Computed values

Q: What does HSE give for monoclinic Cd<sub>2</sub>Cl<sub>6</sub>Mg<sub>3</sub>Zn (space group C2/m, #12)?
A: The mean nearest-neighbour (NN) distance of cadmium for a coordination number of 12 is 4.038 Å and the mean nearest-neighbour (NN) distance of zinc for a coordination number of 12 is 4.038 Å.